Computed values

We ran GGA-PBEsol on a (110) thin film of TiTaSi$_{4}$ (about 8 Å thick (on the ordered crystal's own axes), with Al for the outermost Si) and found that its density of states within about 0.2 eV of the Fermi level is 0.506 states/eV per atom.

When the (11$\bar{2}$0) surface plane of Co$_{2}$Al [P$\bar{3}$m1, no. 164] (5.9 Å film) is calculated with GGA-PBEsol, the density of states within about 0.2 eV of the Fermi level is 1.101 states/eV per atom, the spin polarisation near the Fermi level is -52.83 % and the largest spin moment on one atom is 1.814 μB.

When the (110) surface of PdAu [P4/nmm] (6.1 Å film) is calculated with r²SCAN, the density of states within about 0.2 eV of the Fermi level is 0.977 states/eV per atom.

When PdNi [R$\bar{3}$m, no. 166] is calculated with r²SCAN, the density of states within about 0.2 eV of the Fermi level is 0.580 states/eV per atom, the mean Fermi velocity is 4.913 10⁵ m/s, the spin polarisation near the Fermi level is -50.32 % and the largest spin moment on one atom is 1.015 μB.

When D0a Cu$_{3}$Al is calculated with LDA, the density of states within about 0.2 eV of the Fermi level is 0.324 states/eV per atom.

When a (100) film of CaN2 (about 9 Å thick, with Ba for the outermost Ca) is calculated with GGA-PBE, the density of states within about 0.2 eV of the Fermi level is 0.619 states/eV per atom.

When a sheet of 1T-PtSe2 [P-3m1] (4 layers) is calculated with GGA-PBE (remark: doubtful), the density of states within about 0.2 eV of the Fermi level is 0.174 states/eV per atom.

When Pd$_{2}$GeSi [Pmma, no. 51] is calculated with GGA-PBE, the density of states within about 0.2 eV of the Fermi level is 0.244 states/eV per atom.

We ran WC on the (110) surface of Ru2GeSi [P4/mmm] (4.2 Å film) and found that its density of states within about 0.2 eV of the Fermi level is 0.885 states/eV per atom.

We ran GGA-PBEsol on the (11$\bar{2}$0) surface plane of AuCuSn$_{2}$ [P$\bar{3}$m1, no. 164] (8.5 Å film) and found that its density of states within about 0.2 eV of the Fermi level is 0.440 states/eV per atom.

We ran GGA-PBE on the (0001) surface plane of rhombohedral Sb (14.7 Å film) and found that its density of states within about 0.2 eV of the Fermi level is 0.117 states/eV per atom.

When a (010) thin film of HfZrSi$_{2}$ (about 11 Å thick (on the ordered crystal's own axes), with Ta for the outermost Zr) is calculated with GGA-PBEsol, the density of states within about 0.2 eV of the Fermi level is 0.662 states/eV per atom.

We ran GGA-PBE on the (001) surface plane of Cu$_{2}$Ni$_{3}$Sn$_{2}$ [C2/m, no. 12] (9.7 Å film) and found that its density of states within about 0.2 eV of the Fermi level is 0.694 states/eV per atom.

We ran r²SCAN on a (010) film of FeNiB (about 8 Å thick ({100} on the underlying tetragonal axes), with Pd for the outermost Fe) and found that its density of states within about 0.2 eV of the Fermi level is 0.508 states/eV per atom, its spin polarisation near the Fermi level is -36.83 % and its largest spin moment on one atom is 2.276 μB.

We ran rSCAN on 2H-TaS$_{2}$ and found that its density of states within about 0.2 eV of the Fermi level is 0.728 states/eV per atom.

When the (010) surface plane of Si$_{2}$CGe [Cm, no. 8] (5.2 Å film) is calculated with GGA-PBE, the density of states within about 0.2 eV of the Fermi level is 0.204 states/eV per atom.

When the (100) surface plane of alpha-ZrSi [Pnma, no. 62] (3.5 Å film) is calculated with GGA-PBE, the density of states within about 0.2 eV of the Fermi level is 0.874 states/eV per atom.

When the (110) surface plane of fluorite-type PtAl$_{2}$ (12.5 Å film) is calculated with GGA-PBE, the density of states within about 0.2 eV of the Fermi level is 0.427 states/eV per atom.

We ran GGA-PBE on TaRuCoAl [P4mm, no. 99] and found that its density of states within about 0.2 eV of the Fermi level is 0.565 states/eV per atom and its mean Fermi velocity is 2.820 10⁵ m/s.

We ran AM05 on the (010) surface plane of CoFe [P2$_{1}$/m, no. 11] (7.9 Å film) and found that its density of states within about 0.2 eV of the Fermi level is 1.014 states/eV per atom, its spin polarisation near the Fermi level is -68.35 % and its largest spin moment on one atom is 2.769 μB.

When the (110) surface plane of TiN (4.5 Å film) is calculated with r²SCAN, the density of states within about 0.2 eV of the Fermi level is 0.488 states/eV per atom.

We ran revPBE on RuNiGe$_{2}$ [P4/mmm, no. 123] and found that its density of states within about 0.2 eV of the Fermi level is 0.497 states/eV per atom and its mean Fermi velocity is 4.286 10⁵ m/s.

We ran GGA-PBEsol on the (111) surface plane of Cu3Au-type VPt$_{3}$ (13.6 Å film) and found that its density of states within about 0.2 eV of the Fermi level is 1.200 states/eV per atom, its spin polarisation near the Fermi level is 64.08 % and its largest spin moment on one atom is 1.402 μB.

When the (100) surface of RuNi2Si6 [I4/mmm] (5.8 Å film) is calculated with r²SCAN, the density of states within about 0.2 eV of the Fermi level is 0.426 states/eV per atom.

When MoRu [P$\bar{6}$m2, no. 187] is calculated with GGA-PBE, the density of states within about 0.2 eV of the Fermi level is 0.896 states/eV per atom and the mean Fermi velocity is 5.182 10⁵ m/s.

When the (010) surface of BaPb [Cmcm] (6.5 Å film) is calculated with GGA-PBE, the density of states within about 0.2 eV of the Fermi level is 0.280 states/eV per atom.

When a 2D sheet of HfZrNbS$_{6}$ [Cm, no. 8] (2 layers) is calculated with PBE+D3(BJ), the density of states within about 0.2 eV of the Fermi level is 0.342 states/eV per atom.

When the (100) surface of Co2NiSi6 [Immm] (3.8 Å film) is calculated with LDA, the density of states within about 0.2 eV of the Fermi level is 0.526 states/eV per atom.

When the (0001) surface of Ti2O3 [R-3c] (4.6 Å film) is calculated with GGA-PBE, the density of states within about 0.2 eV of the Fermi level is 0.603 states/eV per atom.

We ran GGA-PBEsol on the (110) surface plane of CoNiAl$_{2}$ [P4/mmm, no. 123] (8.0 Å film) and found that its density of states within about 0.2 eV of the Fermi level is 0.626 states/eV per atom.

We ran GGA-PBE on AgCuAu$_{2}$Sn$_{2}$ [Immm, no. 71] and found that its density of states within about 0.2 eV of the Fermi level is 0.353 states/eV per atom.

We ran GGA-PBE on the (001) surface plane of CuAuSn [I4/mmm, no. 139] (19.4 Å film) and found that its density of states within about 0.2 eV of the Fermi level is 0.445 states/eV per atom.